Calculated properties

β-Ga2O3 (C2/m), Li on Ga's site next to Li on Ga's site by PBE0 => pair binding energy for Li_Ga[0] + Li_Ga[0] ⇌ (Li_Ga–Li_Ga)[0] (> 0 is attractive) 1.98 eV, pair binding energy for Li_Ga[-] + Li_Ga[0] ⇌ (Li_Ga–Li_Ga)[-] (> 0 is attractive) 1.25 eV, pair binding energy for Li_Ga[2-] + Li_Ga[-] ⇌ (Li_Ga–Li_Ga)[3-] (> 0 is attractive) -0.13 eV
α-quartz SiO2 (P3221), N on O's site next to S on O's site by r²SCAN (remark: the host may rearrange around N_O–S_O(+3); N_O–S_O(+3) may not be converged; S_O(+2) may not be converged; the host may rearrange around S_O(+2)) => pair binding energy for N_O[+] + S_O[2+] ⇌ (N_O–S_O)[3+] (> 0 is attractive) 1.72 eV
hafnium(IV) oxide (#29), Mg atom occupying a Hf lattice site paired with a Ta atom occupying a Hf lattice site (MgHf–TaHf) by r²SCAN (remark: the host may rearrange around Mg_Hf–Ta_Hf(+1); the host may rearrange around Mg_Hf(0)) => pair binding energy for Mg_Hf[0] + Ta_Hf[+] ⇌ (Mg_Hf–Ta_Hf)[+] (> 0 is attractive) 0.63 eV
magnesium monoxide, O monovacancy paired with H at an interstitial site (V_O–Hᵢ) by PBE0 => pair binding energy for V_O[2+] + Hᵢ[+] ⇌ (V_O–Hᵢ)[3+] (> 0 is attractive) -0.75 eV
bixbyite yttrium sesquioxide, F atom occupying an O lattice site paired with a Hf atom occupying an Y lattice site (FO–HfY) by r²SCAN => pair binding energy for F_O[+] + Hf_Y[+] ⇌ (F_O–Hf_Y)[2+] (> 0 is attractive) -0.40 eV, pair binding energy for F_O[-] + Hf_Y[+] ⇌ (F_O–Hf_Y)[0] (> 0 is attractive) 0.43 eV, pair binding energy for F_O[-] + Hf_Y[0] ⇌ (F_O–Hf_Y)[-] (> 0 is attractive) 0.22 eV, pair binding energy for F_O[-] + Hf_Y[-] ⇌ (F_O–Hf_Y)[2-] (> 0 is attractive) 0.23 eV
indium gallium zinc oxide (#10), W atom occupying an In lattice site paired with an In monovacancy (WIn–VIn), an ordered alloy by r²SCAN (remark: W_In(+3) may not be converged) => pair binding energy for W_In[3+] + V_In[-] ⇌ (W_In–V_In)[2+] (> 0 is attractive) 2.40 eV, pair binding energy for W_In[3+] + V_In[2-] ⇌ (W_In–V_In)[+] (> 0 is attractive) 3.13 eV, pair binding energy for W_In[3+] + V_In[3-] ⇌ (W_In–V_In)[0] (> 0 is attractive) 3.75 eV
wurtzite AlN (P63mc), Ge on Al's site next to Sc on Al's site by r²SCAN => pair binding energy for Ge_Al[+] + Sc_Al[0] ⇌ (Ge_Al–Sc_Al)[+] (> 0 is attractive) 0.01 eV, pair binding energy for Ge_Al[-] + Sc_Al[0] ⇌ (Ge_Al–Sc_Al)[-] (> 0 is attractive) 0.32 eV
beta-Si3N4 (P63/m), C on Si's site next to a vacancy of Si by r²SCAN (remark: the host may rearrange around C_Si–v_Si(-1); C_Si–v_Si can rearrange into a lower defect; v_Si can rearrange into a lower defect) => pair binding energy for C_Si[0] + V_Si[-] ⇌ (C_Si–V_Si)[-] (> 0 is attractive) 2.00 eV